formula	system	theory	Si-Si Wiberg bond order (bond to the leaving group)	intrinsic atomic orbital charge on the central Si [e]	intrinsic atomic orbital charge on the leaving Si [e]	Si-F Wiberg bond order (forming bond)
the second transition state in the aqueous cleavage of the Si-Si bond of SiF3-SiH2SiH3 (a cluster model of silicon) by HF2⁻	3 further explicit waters, etchant at 1 mol/L, associative path; at this point: Si-F forms and H transfer	ωB97M-V/SMD//B3LYP-D4	0.86	1.69	0.10	0.15